Simulation summary

With r2SCAN+rVV10, we obtain for Ba2ScGaTe5 (space group Cmc21) a mean atomic volume of 34 Å³/atom.

Calculations on Mn2Fe6O11 (space group C2/m) with r2SCAN+rVV10 yield a mass density of 5.10 g cm⁻³, an E_hull (compound itself excluded from the hull) of 66 meV atom⁻¹ and a cohesive energy of 5.31 eV/atom.

With DFT (r2SCAN), we obtain for LuCoSb (space group F-43m) a calculated band gap of 0.0 eV.

Calculations on Ca3GaAs3 (space group Cmce) with r2SCAN+rVV10 yield a formation energy of -1.2 eV/atom.

Calculations on KTi2OTe2 (space group P4/mmm) with DFT (r2SCAN) yield a site magnetic moment (max.) of 0.66 μB, a Js of 0.00 T, a magnitude of the spin polarization at the Fermi level of 0.0 % and an energy of the lowest non-ferromagnetic order relative to the ferromagnetic state of -43 meV per magnetic atom.

With DFT (r2SCAN), we obtain for KMgVO4 (space group I-4) a mean atomic volume of 17 Å³/atom.

Calculations on K3AgBr4 (space group Pm-3m) with r2SCAN+rVV10 yield a magnetic moment per atom of 0.0 μB/atom.

With DFT (r2SCAN), we obtain for ThPt2B2C (space group I4/mmm) a mean atomic volume of 13 Å³/atom.